According to PBEsol, L21 NbCo2Al (external pressure of 4 GPa) (remark: doubtful) has a spin polarisation near the Fermi level of 31.86 %.
At the HSE06 level, orthorhombic Co1 Mo1 Ti1 W1 [Imm2] shows a spin polarisation near the Fermi level of 28.20 % and a largest spin moment on one atom of 1.938 μB.
At the r2SCAN-L level, trigonal Pt3 Ti2 W1 [P3m1] shows a spin polarisation near the Fermi level of 2.76 % and a largest spin moment on one atom of 0.488 μB.
At the PBEsol level, tetragonal Co3 Ni1 Ru3 [I4mm] (biaxially strained by -4.5% in the (001) plane, cell otherwise fixed) (remark: doubtful: the cells may be in different spin or electronic states, so their differences needn't come from the stated change) shows a spin polarisation near the Fermi level of 3.72 % and a largest spin moment on one atom of 0.625 μB.
According to HSEsol, NaEuAg2Cu2Ge4 [C222] (remark: doubtful) has a spin polarisation near the Fermi level of 1.55 %.
At the PBEsol level, MnFe6Ge [P-6m2] (remark: doubtful) shows a spin polarisation near the Fermi level of 3.95 % and a largest spin moment on one atom of 2.381 μB.
At the HSE12s level, tetragonal Co1 La2 Ru3 Zn4 [P-4m2] (remark: doubtful) shows a spin polarisation near the Fermi level of 13.73 %.
At the r2SCAN level, monoclinic Au8 Fe3 [C2/m] (FM state) shows a spin polarisation near the Fermi level of -50.43 % and a largest spin moment on one atom of 3.422 μB.